Calculated properties

| compound | system | method | remark | isotropic hyperfine coupling to arsenic-75 [MHz] | ⁷⁵As dipolar hyperfine coupling A_dip (A∥ = A_iso + 2A_dip) [MHz] |
|---|---|---|---|---|---|
| zinc-blende gallium monoarsenide | cobalt at an interstitial site, charge +1, spin 1, about Td symmetry, nucleus: As with 4 Ga at 2.41 to 2.46 Å, 4.98 Å from the atom with the most spin, mean of 4 alike | r2SCAN on HSE06 geometries | the isotropic part lacks core polarization; in a test radical the isotropic part was over 25% off the all-electron value | -1.84 | -0.02 |